{"formula": "ordered Mg0.125Zn0.875Se", "sg": "F-43m", "case": "germanium on the selenium site (Ge_Se), site 16e of an ordered alloy, 4 Zn neighbours, ⟨d⟩ = 2.47 Å", "xc": "r2SCAN with HSE06 band edges", "remark": "a further charge may be stable", "highest stable charge q [e]": 4, "lowest stable charge state [e]": -2}
{"formula": "1T-HfS2", "case": "erbium on the hafnium site (Er_Hf)", "xc": "r2SCAN+rVV10 with HSE06 band edges", "remark": "this method missed its lab check", "highest stable charge q [e]": 0.00, "lowest stable charge state [e]": -1}
{"formula": "rock-salt PbS", "case": "nitrogen interstitial (N_i)", "xc": "DD-RSH-CAM", "remark": "a lower state may be missing; this method missed its lab check", "highest stable charge q [e]": 0.00, "lowest stable charge state [e]": -1}
{"formula": "MgZnSe2", "sg": "P-4m2", "case": "Mn on Zn's site, an ordered alloy", "xc": "r2SCAN+rVV10 with HSE06 band edges", "remark": "this method missed its lab check", "highest stable charge q [e]": 1, "lowest stable charge state [e]": 0.00}